Calculations on the gas-phase reaction PdMe2(tmeda) → PdMe(tmeda) + Me (tmeda: tetramethylethylenediamine) with a collision-limit estimate on ωB97M-V//PBE0-D3(BJ) (remark: not checked against measurements) yield an upper limit of log10 k∞ (k∞ in s⁻¹) at 200 °C of -8.5, an upper limit of log10 k∞ (k∞ in s⁻¹) at 300 °C of -3.6 and an upper limit of log10 k∞ (k∞ in s⁻¹) at 400 °C of -0.2. With PBEsol, we obtain for B2 CdSc a lattice parameter a of 3.485 Å. Experimentally, it has a = 3.513 Å (CsCl type, 298 K). Calculations on interstitial W inside the layer in free-standing monolayer WSe2 (2H) under 2% biaxial compression with dielectric-dependent range-separated hybrid r2SCAN (remark: the same atoms are lower as another defect; a charge is only barely stable; such values missed their lab check) yield a (2+/+) level relative to the valence band maximum of 0.09 eV, a (2+/+) level's depth below the conduction band minimum of 2.58 eV and a position of the +2/+1 defect transition level relative to E_vac of -5.61 eV. With transition-state theory on optB88-vdW//r2SCAN+rVV10, we obtain for the reaction N-[C3H7Cl2Si]* + Hf(NMe2)4 → N-Hf(NMe2)3* + [C3H7Cl2Si]NMe2 (Hf(NMe2)4 = tetrakis(dimethylamido)hafnium) at a full inhibitor layer of trichloro(propyl)silane (bound by Si(nPr)Cl3 + H* → SiC3H7Cl2* + HCl; 2.6 per nm²), less one molecule per cell, on amorphous Si3N4 with 4.3 NH2 and 4.3 NH per nm² (1.16 nm² cell, gas at 10 Pa) (remark: not checked against measurements; a higher saddle may lie on the way; from a constrained structure, not a true saddle; its edge-sharing tetrahedra may be unusually reactive; one patch of a glass that a learned potential made; the separated products may be too high; the slab has a lower form; with estimated vibrations) a log10(r_net / s⁻¹) per site at 150 °C, competing reactions neglected of -32.5, a log10(r_net / s⁻¹) per site at 250 °C, competing reactions neglected of -27.6 and a log10(r_net / s⁻¹) per site at 350 °C, competing reactions neglected of -24.2. Calculations on Zn/Si co-substituted wurtzite AlN with cation-site fractions of 16.7% Zn and 16.7% Si ((0001) film, -2% epitaxial strain, one Al32Zn8Si8N48 SQS supercell, single-domain state) with PBEsol (remark: the same calculation in r2SCAN+rVV10 missed its lab check) yield an effective thin-film piezoelectric coefficient d33,f (substrate-clamped, along the surface normal) of 2.28 pm/V. Calculations on the etch step (*Si)2(*SiH)Ge(OH) + H2O(g) → (*Si)2Ge(OH)2 + *SiH2 (H2O breaking the Ge-Si dimer bond) on (100)-oriented Si0.5Ge0.5 with a 2×1 surface whose dimer atoms each carry one H (attack on the 2.46 Å bond of the Ge with pre-reaction bonds to O (1.81 Å) and Si (2.40, 2.42, 2.46 Å), in a cell of 1.22 nm²) with transition-state theory on RPBE//r2SCAN+rVV10 (remark: r2SCAN+rVV10 missed its lab check on barriers; one random arrangement of the alloy) yield a common logarithm of the rate in s⁻¹ per empty site for crossing the barrier from the gas at 1 Torr and 25 °C of -22.3, a common logarithm of the rate in s⁻¹ per empty site for crossing the barrier from the gas at 1 Torr and 250 °C of -11.8 and a common logarithm of the rate in s⁻¹ per empty site for crossing the barrier from the gas at 1 Torr and 600 °C of -6.0. Calculations on Al dopant on the Zn sublattice at the (11-20)-plane 180° domain wall in wurtzite ZnO (armchair-oriented inversion boundary, net defect charge +1 e, 116 Å² of interface per defect) with r2SCAN on r2SCAN+rVV10 geometries (remark: not checked against measurements; uncorrected for its images' field, which can attract the wall) yield a domain-wall binding energy of the defect (positive = bound) of 0.052 eV and an absolute domain-to-domain energy difference of the defect of 0.000 eV. With r2SCAN+rVV10//rev-vdW-DF2, we obtain for the reaction SiH2Br* → SiHBr* + H* on Mo(110) (remark: not checked against measurements) a ΔE_rxn (species adsorbed separately) of -0.49 eV. Calculations on gas-phase TiCl4(CO) fragmenting into TiCl3(CO) and atomic chlorine with PBE0-D3(BJ)//ωB97X-D3(BJ) (remark: not checked against measurements) yield a BDE at 0 K of 3.25 eV. Calculations on Si–C bond cleavage in the SiC or SiCO cluster model SiF3-CH2SiH3 by F⁻ in aqueous solution (microsolvated by 3 extra waters, 1 mol/L etchant, associative route) with ωB97M-V/C-PCM//B3LYP-D4 (remark: this method missed its lab check) yield a Gibbs free energy barrier at 25 °C (largest rise from the reactants or any preceding minimum) of 120.0 kJ/mol and a decadic logarithm of the Eyring–Polanyi rate per bond in s⁻¹ at 25 °C with etchant at 1 mol dm⁻³ of -8.2. With r2SCAN+rVV10, we obtain for the band of the symmetric C-H stretch of CH2 bonded to C and S (one mode per cell) at the reacting site after the step EtSH → SEt* + H* (EtSH dissociates at a bond to H) on pristine Co(0001) (cell area 0.8 nm²) (remark: not checked against measurements; the product may have lower forms) an IIR per cell (E ⊥ surface) of 0.3 km/mol. Calculations on Zn/Hf co-substituted wurtzite Al0.75Sc0.25N with cation-site fractions of 4.17% Zn and 4.17% Hf (stress-free, Al32Sc12Hf2Zn2N48 SQS supercell, one configuration) with HSE06 (remark: the same calculation in r2SCAN+rVV10 missed its lab check) yield a thickness coupling coefficient kt² of 17.8 %. Calculations on monoclinic (P21/c) HfO2 with Dy on 6.25% of the cation sites and compensating vacancies on 1.56% of the O sites (stress-free, one quasi-random Hf30Dy2O63 cell) with PBEsol yield an εr^S (static, mean) of 18.0, a lowest principal static κ at fixed strain of 15.1, an intermediate principal component of the static permittivity tensor (clamped) of 18.5 and a largest principal static dielectric constant at fixed strain of 20.3. With LAK ΔSCF on r2SCAN geometries, we obtain for a Zn atom (neighbours O at 1.96, 2.03, 2.21 and 2.27 Å; H at 1.63 Å; nearest metal Ga at 3.06 Å; 1.63 Å from the defect) at interstitial H (charge -1; as H on metal; nearest metals Zn at 1.6 Å, Zn at 1.7 Å, Ga at 2.3 Å, Zn at 2.8 Å and In at 3.1 Å) in amorphous In-Ga-Zn oxide (In:Ga:Zn = 1:3:6) (remark: not checked against measurements; a learned potential made the glass; usually not the lowest form at this charge; without the cell's charged background, about 0.2 eV higher per unit of positive charge) a Zn 2p binding energy relative to the average for zinc in the defect-free film of -0.06 eV. With r2SCAN+rVV10, we obtain for the etch step *In + *PH2 + HF(g) → *In-F + PH3(g) (HF turning PH2 into PH3; once the site has reacted with 1 HF) on InP(100)-(2×2), ending in P dimers with one H each (1.39 nm² surface cell) (remark: not checked against measurements; the product is barely a minimum) a reaction energy to the adsorbed products, referenced to the separated reactants, excluding desorption of -0.16 eV. With r2SCAN+rVV10, we obtain for ZnO (wurtzite), Mg content 41.7% of cation sites (stress-free, one Zn28Mg20O48 SQS, most favourable unconstrained ferroelectric reversal path identified in a cell of 48 f.u.) (remark: not checked against measurements; its saddle is one of uniform reversal) a transition-state energy for polarization switching, relative to the initial polar state of 40.1 meV per formula unit. Calculations on the elementary step C2H2* → CHC* + H* on β-Mo2N(001) (Mo/N termination) with harmonic transition-state theory on RPBE//rev-vdW-DF2 yield a log₁₀ of the forward rate constant kf (s⁻¹) at 200 °C of 9.9, a log₁₀ of the forward rate constant kf (s⁻¹) at 300 °C of 10.5, a log₁₀ of the forward rate constant kf (s⁻¹) at 400 °C of 10.9, a log10 kb (s⁻¹ per site, unit coverages) at 300 °C of 8.5 and a log10 of the reaction probability per incident gas molecule at 300 °C of 0.0. Calculations on a Bi_Mg center in MgO (magnesium oxide) (space group Fm-3m) with HSE06 (remark: a charge may not be stable) yield a 0–0 transition energy for electron capture starting from charge state +2 of 4.87 eV, a relaxation energy for electron capture in charge state +2 of 1.22 eV, an average phonon energy for electron capture in charge state +2 of 88 meV, a lower limit of the Huang-Rhys parameter for electron capture at q = +2 of 13.9, a classical NMP barrier (e⁻ capture, initial charge state +2) of 2.74 eV and a vertical emission energy for radiative electron capture by the +2 state of 3.65 eV. With r2SCAN+rVV10//rev-vdW-DF2, we obtain for the Co(CH2CHCH2)(CO)3* + H* -> Co(CO)3* + CH3CHCH2* step on the Si-terminated CoSi2(111) slab (remark: the same calculation in rev-vdW-DF2 missed its lab check; an adsorbed state has a lower form, perhaps behind a barrier; the path may rise further; a lower path, on which other bonds change too, may exist; only an estimate, as no saddle converged) an activation energy relative to the separately adsorbed reactants of 0.94 eV. Calculations on a Si dangling bond (backed by three C) near the interface of nitrided SiO2 on the polar faces of 4H-SiC (0.7 Å into the 4H-SiC from interface 1, the Si face, (0001), of 4H-SiC against nitrided SiO2, total charge 0, reaction: Si• + H2 → Si-H + H) with LC-ωPBE (remark: one path at one site in one model; the end is hardly a minimum; the same calculation in HSE06 missed its lab check) yield a reverse activation energy of 0.07 eV and a ΔE = E_final − E_initial of 0.50 eV. With r2SCAN+rVV10, we obtain for one Cl2 molecule in SiO2 (amorphous) (one amorphous cell, at its Si8O8 ring bottleneck, nearest atom 2.08 Å from the center in the gas-free matrix, minimum penetrant–matrix distance Cl–O 2.78 Å) (remark: not checked against measurements; a learned potential made the glass) an activation energy of permeability (peak of the lowest-barrier path across the glass, gas-phase reference) of 1.17 eV, a migration barrier from the lowest-energy site to the highest saddle point on the most favorable path through the glass of 1.62 eV and a zero-point energy (ZPE) correction to the energy barrier for permeation of 0.04 eV. Calculations on the gas-phase dissociative electron attachment e⁻ + Si(OH)(OEt)3 → Si(OEt)3 + OH⁻ with B2GP-PLYP-D3(BJ)//ωB97X-D3(BJ) (remark: not checked against measurements) yield a 0 K thermochemical limit for the reaction of 4.09 eV. Calculations on an In atom (neighbours O at 2.08, 2.17, 2.24, 2.30 and 2.62 Å; H at 1.81 Å; nearest metal In at 3.21 Å; 1.81 Å from the defect) at an O vacancy holding one H (charge +1; as H on metal; the missing O was bonded to 4 In; nearest metals In at 2.0 Å, In at 2.5 Å, In at 2.6 Å, In at 3.0 Å and In at 3.7 Å) in amorphous In2O3 with LAK on r2SCAN geometries (remark: such values missed their lab check, which had only other elements; a learned potential made the glass) yield a ¹¹⁵In quadrupolar coupling constant C_Q of 268 MHz and an electric-field-gradient (EFG) asymmetry η of 0.68. Calculations on a stack of α-In2Se3-type Ga2Se3 (fourfold side down), α-In2Se3-type Ga2Se3 (fourfold side down) and α-In2Se3-type Ga2Se3 (fourfold side up) (bottom to top) in AbBcA BaAcB AcBbA stacking (stacking listed bottom to top, anions in uppercase) with r2SCAN+rVV10 (remark: not checked against measurements) yield a van der Waals gap between the facing atomic planes of layers 1 and 2 from the bottom of 3.255 Å and a van der Waals gap between the facing atomic planes of layers 2 and 3 from the bottom of 3.174 Å. Calculations on Al vacancy in IrAl (space group Pm-3m) with PBEsol (remark: the same calculation in r2SCAN missed its lab check on diffusion in compounds; pairs of vacancies form at almost no cost in this crystal) yield a sum of defect formation energy and migration barrier, stoichiometric crystal at 300 °C of 2.55 eV. With a collision-limit estimate on ωB97M-V//PBE0-D3(BJ), we obtain for the gas-phase reaction SiH2(NEt2)2 → SiH(NEt2)2 + H (remark: not checked against measurements) an upper limit of log10 k∞ (k∞ in s⁻¹) at 200 °C of -26.6, an upper limit of log10 k∞ (k∞ in s⁻¹) at 300 °C of -19.0 and an upper limit of log10 k∞ (k∞ in s⁻¹) at 400 °C of -13.7. With PBE0-D3(BJ)//ωB97X-D3(BJ), we obtain for the gas-phase ion-pair formation e⁻ + ZnCl(acac) → ZnCl⁻ + acac⁺ (rearranged) + e⁻ (acac: acetylacetonato) (remark: not checked against measurements) a 0 K thermochemical limit for the reaction of 10.34 eV. With r2SCAN+rVV10, we obtain for single magnesium atom on free-standing graphene with a divacancy whose 4 rim atoms alternate N, O, N, ... (adsorption site, 70-atom periodic sheet) an E_vac − EF on the atom's side of 3.62 eV. Calculations on a substrate-free Hf0.5Zr0.5O2 film with a thickness of 8 cation layers, cut parallel to the (001) plane of the polar Pca21 crystal (P along c, Hf and Zr ordered on alternate planes, F⁻ adsorption on the positive side and F-for-O substitution on the negative side, 1 of each per 26 Å²) with one-shot HSE06 on r2SCAN+rVV10 orbitals and geometries (remark: not checked against measurements; the k-mesh can miss a band edge) yield an electron affinity from the bulk CBM at the positive polar surface of 1.72 eV and a χ (bulk CBM, P⁻ surface) of 2.50 eV. With PBEsol on r2SCAN geometries, we obtain for a La_Ti center in TiSi2 (titanium disilicide) (space group Fddd) (element-rich limits at μi = μi(pure element) or where a vacancy formation energy reaches zero, other compounds neglected) (remark: not checked against measurements) a La impurity formation energy in the Ti-rich limit, referenced to bulk La of 4.58 eV and a La impurity formation energy in the Si-rich limit, referenced to bulk La of 2.57 eV. Calculations on a substitutional nitrogen impurity (N_O) in an amorphous oxide of In and Ga in the atomic ratio 3:1 (on O site, pre-defect bond distances 1.93 Å to Ga and 2.14/2.16/2.27 Å to In) with HISS (remark: a learned potential made the glass; not checked against measurements, and a related check on crystals missed; a single hole may be bound too weakly; one site in one model) yield an effective correlation energy U_eff of -0.92 eV. With r2SCAN-D4//ωB97X-D3(BJ), we obtain for the I-loss channel forming CFBr2⁻ in DEA to gaseous CFBr2I (remark: not checked against measurements) a 0 K thermochemical limit for the reaction of -0.59 eV.